{"compound": "AlGa2Ta8GeC4", "space_group": "Imm2", "method": "r2SCAN", "mean Ge–neighbor distance (12 nearest neighbors) [Å]": 2.951}